We ran hybrid DFT (HSE06) on Rb2AlGaSe3S (space group P1) and found that its heat of formation is -1.21 eV/atom.
When RuRh4Pt4 (space group I4/mmm) is calculated with DFT (PBEsol), the elastic constant C33 is 451.6 GPa, the elastic constant C44 is 164.9 GPa, the Poisson's ratio (Voigt–Reuss–Hill average) is 0.296, the longitudinal sound speed in the polycrystalline material is 5.350 km s⁻¹, the polycrystalline transverse sound velocity is 2.880 km s⁻¹ and the ΘD (elastic) is 395.8 K.